First-principles data

crystal	case	theory	remark	desorption energy of the gas-phase product [eV]
F/SiO2(0001) (α-quartz, F coverage 9.7 nm⁻²)	etch step (*O)2SiF2 + HF(g) + H2O(g) → (*O)SiF3 + *OH + H2O(g) (HF breaking the Si-O back bond, with H2O as the proton's relay), A_cell = 1.44 nm²	HSE06-D3(BJ)//r²SCAN+rVV10	not checked against measurements; a better way to the gas may need less; a state may be no true minimum	0.57